| Crystal | Space group | Theory | Average DOS within approximately ±0.2 eV of the Fermi level [states/eV per atom] |
|---|---|---|---|
| tetragonal V4CrMn | P4/mmm | LDA (VWN) | 0.849 |
| tetragonal ordered Sr2Sb0.5As0.5 | P4/mmm | AM05 | 0.774 |